Q: What does rev-vdW-DF2 give for the reaction of adsorbed MoO2Cl2 with adsorbed Si to form adsorbed MoO2Cl and adsorbed SiCl on the Si-terminated (112) surface of MoSi2 in the tetragonal structure (remark: this method missed its lab check; the surface itself rearranges)?
A: The activation barrier from the separately adsorbed reactants is 0.66 eV.

Q: What does LAK on r2SCAN geometries give for an O atom (bonded to 1 In, 1 Ga and 2 Zn; to 1 In and 2 Zn without the defect; 2.93 Å from the defect) at interstitial H (charge -1; as H on metal; nearest metals Zn at 1.6 Å, Zn at 1.7 Å, Zn at 2.9 Å, Ga at 3.2 Å and In at 3.5 Å) in amorphous multicomponent oxide with In, Ga and Zn cations in a mole ratio of 1:1:4 (remark: such values missed their lab check; a learned potential made the glass; usually not the lowest form at this charge; includes a lasting rearrangement of the glass)?
A: The quadrupole coupling C_Q of ¹⁷O is 2.59 MHz.

Task: estimate the PBEsol + defect scattering theory result for interstitial O in RhSi (P213) (remark: not checked against measurements; only the initial slope, as a whole at.% may add far less).
Answer: residual resistivity in the dilute limit 567 μΩ cm per at.%

Task: estimate the optB88-vdW//rev-vdW-DF2 result for Mo(C2H5)F3* → Mo(C2H5)F2* + F* on Mo(110) (remark: the same calculation in rev-vdW-DF2 missed its lab check; the saddle has no imaginary mode on a rigid slab).
Answer: activation barrier from the adsorbed reactant 0.44 eV

Q: What does r2SCAN+rVV10 give for the etch step (*NH)(*O)2SiF + H2O(g) → (*O)2SiF(OH) + *NH2 (H2O breaking the Si-N back bond; NH in place of one of the site's O neighbours) on α-cristobalite SiO2(101) with 4.9 Q3 silanols per nm² (in-plane supercell area: 1.63 nm2)?
A: The zero-point correction to the adsorption energy before reaction is 0.11 eV.

Q: What does RPBE give for H2S on clean TiN(100) (molecular adsorption, coverage 0.86 nm⁻²) (remark: the same calculation in r2SCAN+rVV10 missed its lab check; the program warned about an electronic state)?
A: The adsorption energy (negative if bound) is -0.08 eV.

Q: What does harmonic transition-state theory on r2SCAN+rVV10//rev-vdW-DF2 give for the surface reaction ZnCl(ads) + H(ads) → Zn(ads) + HCl(ads) on Ir(111) (remark: the same calculation in rev-vdW-DF2 missed its lab check on barriers; no saddle was found on the path)?
A: The log10 of the forward rate constant in s⁻¹ (200 °C, per site at unit coverages) is -3.4, the log10 of the forward rate constant in s⁻¹ (300 °C, per site at unit coverages) is -0.2, the log10 of the forward rate constant in s⁻¹ (400 °C, per site at unit coverages) is 2.0 and the log10 of the backward rate constant in s⁻¹ (300 °C, per site at unit coverages) is 12.8.

Q: What does rev-vdW-DF2//r2SCAN+rVV10 give for the reaction H* → H(g) (desorption of a radical) at a surface Ga atom on hydrogen-terminated GaN(0001) surface (H-covered to 0.75 monolayer, 1.05 nm² periodic surface cell) (remark: not checked against measurements)?
A: The desorption energy is 3.59 eV.

Task: estimate the r2SCAN+rVV10 result for a shorted capacitor of wurtzite AlN (0001) between MoSi2(110) electrodes (8 cation planes thick, tetragonal MoSi2 strained to fit the film, abrupt single-domain model, polarized from bottom to top, with one N moved from the film's outermost layer into the electrode at the top interface, one per 75 Å², neutral cell, planes counted from the interface that the polarization points away from) (remark: not checked against measurements; an electrode reconstructed).
Answer: density of states at the Fermi level in cation plane 7 0.0038 per eV per cation and density of states at the Fermi level in cation plane 8 0.022 per eV per cation

Task: estimate the r2SCAN with HSE06 band edges result for an In_W center in WO3 (P21/c, #14) (growth conditions chosen to minimise the dopant's formation energy, chemical potentials of -2.99 eV (In) and -5.96 eV (W) referenced to the elements) (remark: not checked against measurements).
Answer: formation energy with Fermi level at valence band top (charge +1) 3.65 eV, formation energy with Fermi level at valence band top (charge 0) 4.97 eV, formation energy with Fermi level at valence band top (charge -3) 8.98 eV and formation energy with Fermi level in mid gap 4.32 eV

Task: estimate the r2SCAN meta-GGA result for LuRuB4 (Pbam, #55) (r²SCAN meta-GGA geometry, axes labelled b, a, c from longest to shortest).
Answer: ballistic conductance per area (across the (111) plane) 0.247 ×10¹⁵ S/m²

Q: What does ωB97M-V/SMD//B3LYP-D4 with no outer waters give for the aqueous conversion of [Cu(H3SiO4)2(H2O)4] (octahedral, doublet, ligand bound by 2 O, protonated at O ×6) to [Cu(H3SiO4)2(H2O)2] (square planar, doublet, ligand bound by 2 O, protonated at O ×6) (balanced by liquid water; ligand, in any protonation state: silicate) (remark: not checked against measurements)?
A: The standard Gibbs energy change at 25 °C is -11.8 kJ/mol.